We ran HSE06 on a (001) film of MgScPt (about 8 Å thick (on the ordered crystal's own axes)) and found that its density of electronic states g(E) within roughly 0.2 eV on either side of the Fermi level is 0.448 states/eV per atom. We ran PBEsol on Hf4Rh3Zn (I4/mmm) and found that its density of electronic states g(E) within roughly 0.2 eV on either side of the Fermi level is 0.724 states/eV per atom, its Voigt–Reuss–Hill shear modulus is 43.85 GPa, its aggregate Young's modulus Y (VRH) is 120.2 GPa, its elastic modulus C11 is 230.7 GPa, its elastic modulus C12 is 115.2 GPa and its elastic modulus C13 is 129.1 GPa. When a (110)-oriented surface of YZr2Ga (Cmcm, orthorhombic) (8.3 Å film) is calculated with r²SCAN+SOC, the density of electronic states g(E) within roughly 0.2 eV on either side of the Fermi level is 1.011 states/eV per atom. When a (001)-oriented surface of RuAl8 (I4/mmm, tetragonal) (7.8 Å film) is calculated with r²SCAN+SOC (remark: doubtful), the density of electronic states g(E) within roughly 0.2 eV on either side of the Fermi level is 0.323 states/eV per atom. When the (110) surface of Cu7Al3 (C2/m) (7.1 Å film) is calculated with r²SCAN, the density of electronic states g(E) within roughly 0.2 eV on either side of the Fermi level is 0.266 states/eV per atom. We ran HLE17 on a (100)-oriented surface of Ta6WC7 (C2/m, monoclinic) (9.8 Å film) and found that its density of electronic states g(E) within roughly 0.2 eV on either side of the Fermi level is 0.399 states/eV per atom. We ran HSE06 on a (001) film of Mo (about 8 Å thick, with Fe for the outermost Mo) (remark: doubtful) and found that its density of electronic states g(E) within roughly 0.2 eV on either side of the Fermi level is 0.635 states/eV per atom and its spin polarization near the Fermi level is 2.52 %. When Zr2Ti2C3 (C2/m, monoclinic) is calculated with HSEsol, the density of electronic states g(E) within roughly 0.2 eV on either side of the Fermi level is 0.304 states/eV per atom. We ran rVV10 on a (100)-oriented surface of CaNiAsN (P4/nmm, tetragonal) (7.3 Å film) and found that its density of electronic states g(E) within roughly 0.2 eV on either side of the Fermi level is 0.517 states/eV per atom. We ran r²SCAN on NiAs-type NiPo and found that its density of electronic states g(E) within roughly 0.2 eV on either side of the Fermi level is 0.559 states/eV per atom and its mean Fermi speed is 5.669 10⁵ m/s. We ran HSEsol+SOC on Sc5IrNi4 (P4/mmm, tetragonal) and found that its density of electronic states g(E) within roughly 0.2 eV on either side of the Fermi level is 0.455 states/eV per atom. We ran PBEsol on a (11-20)-oriented surface of KRhF6 (R-3m, rhombohedral) (7.5 Å film) and found that its density of electronic states g(E) within roughly 0.2 eV on either side of the Fermi level is 0.931 states/eV per atom, its spin polarization near the Fermi level is -100 % and its largest local spin magnetic moment μ_spin is 0.920 μB. When a (100)-oriented surface of TaNbWSi6 (Fmm2, orthorhombic) (9.2 Å film) is calculated with HSE03, the density of electronic states g(E) within roughly 0.2 eV on either side of the Fermi level is 0.298 states/eV per atom. When a (11-20)-oriented surface of RhCoNiAl3 (P3m1, trigonal) (4.1 Å film) is calculated with r²SCAN, the density of electronic states g(E) within roughly 0.2 eV on either side of the Fermi level is 0.514 states/eV per atom, the spin polarization near the Fermi level is 8.22 % and the largest local spin magnetic moment μ_spin is 1.515 μB. We ran r²SCAN+D3(BJ) on a (001)-oriented surface of Ti4VN4 (I4/m, tetragonal) (8.4 Å film) and found that its density of electronic states g(E) within roughly 0.2 eV on either side of the Fermi level is 0.460 states/eV per atom. We ran LDA (VWN) on a (101)-oriented surface of TiZn (P4/mmm, tetragonal) (13.5 Å film) and found that its density of electronic states g(E) within roughly 0.2 eV on either side of the Fermi level is 1.248 states/eV per atom.